We ran HSE06 on a neutral F vacancy (site 3 of 3) in PdGaF6 (P-1) (32-atom cell, from the pure elements) (remark: doubtful: it includes the strain energy of another functional's geometry) and found that its formation enthalpy is 1.3 eV. When the neutral strontium vacancy (11-fold site) in Sr6PtBi2 (P-62m, #189) (vs. pure elements, 27 atoms/cell) is calculated with PET-MAD-S 1.6 (machine-learned potential), the formation enthalpy is 1.2 eV. When a neutral barium-on-zirconium antisite (site 2 of 3) in Ba2Zr6O13 (C2/m, #12) (vs. pure elements, 42 atoms/cell) is calculated with mBEEF (remark: doubtful: it includes the strain energy of another functional's geometry), the formation enthalpy is -0.6 eV. When neutral oxygen at an interstitial site in Sr3Pd (Cmcm, #63) (24-atom host supercell, Pd-rich regime) is calculated with r²SCAN, the formation enthalpy is -5.0 eV. We ran r²SCAN on a neutral copper-on-scandium antisite in ScCu4Al (F-43m, #216) (vs. pure elements, 24 atoms/cell) and found that its formation enthalpy is 2.1 eV. When the neutral oxygen vacancy (site 1 of 3) in Ba3Mn2CoO9 (R3m, #160) (vs. pure elements, 30 atoms/cell) is calculated with PBEsol, the formation enthalpy is 2.8 eV. When a neutral cadmium-on-lead antisite in Pb2CdSeTe2 (P-3m1, #164) (vs. pure elements, 24 atoms/cell) is calculated with r2SCAN+rVV10+SOC (remark: doubtful: it includes the strain energy of another functional's geometry), the formation enthalpy is 0.1 eV. We ran r²SCAN on the neutral platinum vacancy (site 4 of 4) in Y3Pt8Cu (P1, #1) (vs. pure elements, 36 atoms/cell) and found that its formation enthalpy is 2.0 eV. When a neutral native selenium interstitial in SnSSe (R3m, #160) (vs. pure elements, 24 atoms/cell) is calculated with SOGGA (remark: doubtful: it includes the strain energy of another functional's geometry), the formation enthalpy is 0.7 eV. When the neutral calcium vacancy in ordered Ba0.75Ca0.25Se (P4/mmm, #123) (vs. pure elements, 32 atoms/cell) is calculated with r²SCAN, the formation enthalpy is 6.8 eV. We ran r²SCAN on a neutral Ga vacancy (site 2 of 2) in InGaN2 (Amm2) (32-atom cell, from the pure elements) and found that its formation enthalpy is 7.3 eV. When a neutral Se vacancy (site 1 of 2) in Cd5Zn5S8Se2 (Cm) (40-atom cell, from the pure elements) is calculated with r²SCAN, the formation enthalpy is 3.0 eV. When a neutral silicon-on-nickel antisite (next to 5 Si and 3 V) in VNi2Si3 (R3m, #160) (vs. pure elements, 24 atoms/cell) is calculated with PBEsol, the formation enthalpy is 1.9 eV. When the neutral germanium vacancy in ZrCuGaGe (P4/nmm, #129) (vs. pure elements, 32 atoms/cell) is calculated with MACE-MPA-0 (machine-learned potential), the formation enthalpy is 2.4 eV. When a neutral gold-on-magnesium antisite in MgAu2Bi (P4/mmm, #123) (vs. pure elements, 32 atoms/cell) is calculated with PET-MAD-S 1.6 (machine-learned potential), the formation enthalpy is 1.4 eV. When a neutral titanium-on-aluminum antisite (next to 8 Al and 4 Mo) in Ti2MoAl5 (P4/mmm, #123) (vs. pure elements, 32 atoms/cell) is calculated with HSE06 (remark: doubtful: it includes the strain energy of another functional's geometry), the formation enthalpy is -0.6 eV. When the neutral potassium vacancy (8-fold site) in K2P3 (Fddd, #70) (40-atom host supercell, P-rich regime) is calculated with r²SCAN, the formation enthalpy is 0.7 eV. We ran rVV10 on a neutral Te-on-Se antisite (site 1 of 2) in PtSeTe (P-3m1) (36-atom cell, from the pure elements) and found that its formation enthalpy is 0.1 eV. We ran r²SCAN on a neutral magnesium-on-gallium antisite in SrMgGaGe2 (I-4m2, #119) (vs. pure elements, 25 atoms/cell) and found that its formation enthalpy is -0.2 eV. When the neutral oxygen vacancy in barium cuprate (P3_121, #152) (vs. pure elements, 36 atoms/cell) is calculated with r2SCAN+D3(BJ), the formation enthalpy is 2.2 eV. We ran PET-OMat-S (machine-learned potential) on the neutral magnesium vacancy in Rb2MgCl2Br2 (I4/mmm, #139) (vs. pure elements, 35 atoms/cell) and found that its formation enthalpy is 6.6 eV. When neutral boron at an interstitial site in HfPtCuIn (F-43m, #216) (vs. pure elements, 32 atoms/cell) is calculated with MACE-MPA-0 (machine-learned potential), the formation enthalpy is 1.8 eV. We ran LDA on the neutral gold vacancy (next to 3 As) in Sr2Au2PAs (P-6m2, #187) (vs. pure elements, 24 atoms/cell) (remark: doubtful: it includes the strain energy of another functional's geometry) and found that its formation enthalpy is 0.8 eV. We ran HSE06 on a neutral Cd-on-Zr antisite in ZrCd3 (Pm-3m) (32-atom cell, Cd-rich) (remark: doubtful: it includes the strain energy of another functional's geometry) and found that its formation enthalpy is 0.3 eV. We ran r²SCAN on the neutral hafnium vacancy in HfCo5 (F-43m, #216) (24-atom host supercell, Co-rich regime) and found that its formation enthalpy is 3.1 eV. We ran r²SCAN on the neutral manganese vacancy in MnGeCl4 (C2/m, #12) (vs. pure elements, 36 atoms/cell) (remark: doubtful: it includes the strain energy of another functional's geometry) and found that its formation enthalpy is 3.5 eV. We ran PBEsol on a neutral Cd-on-Ge antisite (next to 6 Cd and 3 Yb) in YbCdGe (P31m) (27-atom cell, from the pure elements) (remark: doubtful) and found that its formation enthalpy is 0.3 eV. When the neutral scandium vacancy in Sc2CS (R-3m, #166) (vs. pure elements, 28 atoms/cell) is calculated with PBEsol, the formation enthalpy is 7.5 eV. We ran MS-PBEl on a neutral antimony-on-palladium antisite in MgPt4PdSb (P4/mmm, #123) (vs. pure elements, 28 atoms/cell) (remark: doubtful: it includes the strain energy of another functional's geometry) and found that its formation enthalpy is 0.1 eV. We ran PBEsol on the neutral phosphorus vacancy (site 2 of 4) in TaNb5P6 (C2, #5) (vs. pure elements, 36 atoms/cell) (remark: doubtful) and found that its formation enthalpy is 4.4 eV. When the neutral tungsten vacancy (site 3 of 8) in ordered W0.6875Mo0.3125 (Pm, #6) (32-atom host supercell, W-rich regime) is calculated with PET-OMat-S (machine-learned potential), the formation enthalpy is 3.3 eV. When the neutral gold vacancy in SrAu3Ag2 (P6/mmm, #191) (vs. pure elements, 36 atoms/cell) is calculated with PBEsol (remark: doubtful), the formation enthalpy is 1.2 eV.